First-principles data

Compound  Space group  System  Functional  Result
PbGe5  I-4m2  -  LDA  lowest optical phonon at the zone centre (negative if imaginary) 47.38 cm⁻¹
B3P2As  Cmc21  -  GFN1-xTB (tight binding)  lowest optical phonon at the zone centre (negative if imaginary) 127.2 cm⁻¹
β-tin(IV) nitride  -  -  PET-MAD-S 1.6 (machine-learned potential)  lowest optical phonon at the zone centre (negative if imaginary) 37.73 cm⁻¹
NbTiS4  P-6m2  -  GFN1-xTB (tight binding)  lowest optical phonon at the zone centre (negative if imaginary) -36.55 cm⁻¹
PtNiGeSi  Pm  -  PET-OMat-S (machine-learned potential)  lowest optical phonon at the zone centre (negative if imaginary) 63.10 cm⁻¹
TiNbCN  P4/mmm  -  r2SCAN  lowest optical phonon at the zone centre (negative if imaginary) 231.1 cm⁻¹
Al2NP  P3m1  -1% (0001) biaxial strain  LDA  lowest optical phonon at the zone centre (negative if imaginary) 150.6 cm⁻¹
Sc3InGa2N6  P3m1  -2.4% (0001) biaxial strain  r2SCAN  lowest optical phonon at the zone centre (negative if imaginary) 80.28 cm⁻¹; mean electronic relative permittivity 8.311; long-wavelength refractive index (mean over directions) 2.883
GaAlAsSb  R3m  +3% shear strain between [1-100] and [11-20]  PBEsol  lowest optical phonon at the zone centre (negative if imaginary) 51.37 cm⁻¹
lithia (Li2O)  Pn-3m  -  WC  lowest optical phonon at the zone centre (negative if imaginary) -106.5 cm⁻¹
La2Ni5Cu5  Amm2  -  PET-OMat-S (machine-learned potential)  lowest optical phonon at the zone centre (negative if imaginary) 74.29 cm⁻¹
Pb2HfTiO6  P4/mmm  -  PBE  lowest optical phonon at the zone centre (negative if imaginary) -259.2 cm⁻¹
zirconium(IV) sulfide (ZrS2)  -  2D sheet, uniaxial Δa/a_0 = -1.5%, with a the shortest lattice vector  LDA  lowest optical phonon at the zone centre (negative if imaginary) 165.4 cm⁻¹
GeZr3O8  Pmm2  -  SevenNet-0 (machine-learned potential)  lowest optical phonon at the zone centre (negative if imaginary) 56.94 cm⁻¹
ordered Hf0.2Zr0.8O2  I4/m  +1% (100) biaxial strain  PBE  lowest optical phonon at the zone centre (negative if imaginary) 81.68 cm⁻¹
Ga7AlP8  P-4m2  -  PBEsol  lowest optical phonon at the zone centre (negative if imaginary) 54.65 cm⁻¹
LaScAl2O6  P4/mmm  -  MACE-MPA-0+D3(BJ) (machine-learned potential)  lowest optical phonon at the zone centre (negative if imaginary) -249.7 cm⁻¹
ScB2AlN4  P-42m  -  MACE-MPA-0+D3(BJ) (machine-learned potential)  lowest optical phonon at the zone centre (negative if imaginary) 245.0 cm⁻¹
CaCNP  R3m  -  PBEsol  lowest optical phonon at the zone centre (negative if imaginary) 143.8 cm⁻¹
MgZn3S2Se2  P3m1  -  PBE  lowest optical phonon at the zone centre (negative if imaginary) 44.34 cm⁻¹
PdAuSn8  C222  -  MACE-MPA-0 (machine-learned potential)  lowest optical phonon at the zone centre (negative if imaginary) 27.54 cm⁻¹
BiSc2Ga3N6  P3m1  -  PET-MAD-S 1.6 (machine-learned potential)  lowest optical phonon at the zone centre (negative if imaginary) -77.02 cm⁻¹
RbVCl3  P63/mmc  +2.25% biaxial strain in the (0001) plane  PBE  lowest optical phonon at the zone centre (negative if imaginary) 12.64 cm⁻¹
MnFe2  P-3m1  -1.5% (0001) biaxial strain  MEAM (force field)  lowest optical phonon at the zone centre (negative if imaginary) 86.84 cm⁻¹